Q: What does r2SCAN give for GeS<sub>8</sub>Si<sub>2</sub>Sn [P3]?
A: The CBM effective mass is 0.33 m0.

Task: estimate the PBE result for O<sub>3</sub>SnZn [R3c] (-3.6% biaxial strain in the (0001) plane).
Answer: CBM effective mass 0.19 m0